{"formula": "cuprite (Cu2O)", "case": "complex formed by a zinc-on-copper substitution and a copper vacancy", "xc": "HSE06 hybrid DFT", "binding energy E_b (E_F at midgap, isolated defects minus complex) [eV]": 1.52, "binding energy E_b (E_F at the CBM, isolated defects minus complex) [eV]": 0.86}
{"formula": "monoclinic Ca2Fe7O11 (001) surface", "sg": "C2/m", "case": "top layer CaO, then O and Fe, from the bulk band edges", "xc": "HSE06 hybrid DFT", "E_vac − E_CBM [eV]": 1.5}
{"formula": "monoclinic ZrO2", "sg": "P21/c", "case": "complex formed by a niobium-on-zirconium substitution and hydrogen in an interstitial position", "xc": "HSE06 hybrid DFT", "magnetic moment (q = +2) [Bohr magnetons]": 0, "magnetic moment (q = +1) [Bohr magnetons]": 1, "magnetic moment (q = 0) [Bohr magnetons]": 0, "magnetic moment (q = -1) [Bohr magnetons]": 1, "magnetic moment (q = -2) [Bohr magnetons]": 2}
{"formula": "post-perovskite MgGeO3", "sg": "Cmcm", "case": "(021) surface, ending in half a plane of Ge over O, from the bulk band edges", "xc": "HSE06 hybrid DFT", "E_vac − E_CBM [eV]": 3.4}
{"formula": "α-Cr2O3 (01-12) surface", "case": "top layer O, then Cr", "xc": "r2SCAN+U", "specific surface energy [J/m2]": 1.6}
{"formula": "antifluorite Na2S", "sg": "Fm-3m", "case": "oxygen-on-sulfur substitution", "xc": "r2SCAN with HSE06 band edges", "(+/0) defect level above the top of the valence band [eV]": 0.83, "(+/0) defect level below the bottom of the conduction band [eV]": 2.70}
{"formula": "cubic In2O3", "case": "complex formed by a tin-on-indium substitution and an indium vacancy", "xc": "HSE06 hybrid DFT", "remark": "the host may rearrange around Sn_In–v_In(+1)", "(+/2-) defect level above the top of the valence band [eV]": 1.83, "(+/2-) defect level below the bottom of the conduction band [eV]": 0.78}
{"formula": "beta-Si3N4", "sg": "P63/m", "case": "B on Si's site next to O on N's site", "xc": "r2SCAN meta-GGA", "E_rel (lowest found at r = 3.38 Å, q = 0, zero at the nearest pair) [eV]": 1.36, "E_rel (lowest found at r = 3.91 Å, q = 0, zero at the nearest pair) [eV]": 1.39}
{"formula": "BiScS3", "sg": "P21/m", "case": "Sn on Bi's site", "xc": "r2SCAN+rVV10 with HSE06 band edges", "(+/0) defect level above the top of the valence band [eV]": 0.83, "(+/0) defect level below the bottom of the conduction band [eV]": 0.98, "(0/-) defect level above the top of the valence band [eV]": 0.87, "(0/-) defect level below the bottom of the conduction band [eV]": 0.95}
{"formula": "TeO2", "sg": "C2/c", "case": "(100) surface, ending in O over Te, from the bulk band edges", "xc": "r2SCAN+rVV10", "E_vac − E_CBM [eV]": 4.1}
{"formula": "orthorhombic CoPSe", "sg": "Pbca", "case": "cobalt vacancy", "xc": "r2SCAN with HSE06 band edges", "remark": "further charges may be stable", "(0/-) defect level above the top of the valence band [eV]": 0.77, "(0/-) defect level below the bottom of the conduction band [eV]": 0.70}
{"formula": "inverse spinel Mg2SnO4", "sg": "Imma", "case": "vanadium-on-tin substitution", "xc": "r2SCAN with HSE06 band edges", "number of unpaired electrons in the +1 charge state": 0.00, "number of unpaired electrons in the 0 charge state": 1, "number of unpaired electrons in the -1 charge state": 2}